First-principles data

r2SCAN meta-GGA predicts that FePdSb6 (C2/m) has a V/N of 24.7 A^3/atom.